## reaction CO* → C* + O* on Rh(111) precovered with 4.0 CHC per nm², 1.01 nm² surface supercell
harmonic transition-state theory on RPBE//rev-vdW-DF2 results
remark: the barrier may be too high, as the path starts above the reactants' lowest state; the surface itself rearranges; the layer rearranges into a higher form than its reference, and a lower one may exist
decadic logarithm of the reactive sticking coefficient at 300 °C in the absence of blocking by the layer: -22.3